Cs₃SO₄Br in P4̄3m | r2SCAN+rVV10 | energy of formation: -1.94 eV per atom
HfV₂Ta₆C₆ in Immm | AM05 (remark: doubtful: it includes the strain energy of another functional's geometry) | energy of formation: -0.61 eV per atom
LaIrBiO₆ in P3̄1c | GGA-PBEsol | energy of formation: -1.70 eV per atom
C₁₀H₈N₃O₆V in C2 | rVV10 | energy of formation: -0.64 eV per atom